Calculated properties

Calculations on an O atom (bonded to 2 In and 2 Zn; 2.75 Å from the defect) at an O vacancy holding two H (charge 0; as two H on metals; the missing O was bonded to 3 In and 1 Zn; nearest metals In at 2.1 Å, In at 2.3 Å, Zn at 2.3 Å, In at 2.4 Å and Zn at 2.9 Å) in amorphous InGaZnO4 with r²SCAN (remark: not checked against measurements; a learned potential made the glass; includes a lasting rearrangement of the glass; with the core hole its sign may differ) yield an initial-state O 1s binding-energy shift (relative to its element's mean in the defect-free film) of -0.06 eV and an initial-state O 1s binding-energy shift (relative to the same atom without the defect) of 0.03 eV.